{"formula": "substitution of NH2OH for H2O in aqueous [Pd(NH2OH)(H2O)3]²⁺ to form [Pd(NH2OH)2(H2O)2]²⁺", "case": "ligand, in any protonation state: hydroxylamine", "xc": "r2SCAN-D4/SMD//B3LYP-D4 with no outer waters", "remark": "the same calculation in ωB97M-V/SMD missed its lab check; the method's mean absolute error on like measurements is 8.8 log units", "log₁₀ K_bind (25 °C)": 10.6}
{"formula": "cubic OsAl", "sg": "Pm-3m", "xc": "PBEsol", "remark": "not checked against measurements; uses lower magnetic states in which it wasn't relaxed", "Schottky defect formation energy per formula unit, non-interacting defects [eV]": 4.98, "formation energy of a well-separated antisite pair [eV]": 2.21, "formation energy of an Os Frenkel pair (isolated vacancy and interstitial) [eV]": 7.81, "formation energy of an Al Frenkel pair (isolated vacancy and interstitial) [eV]": 9.35}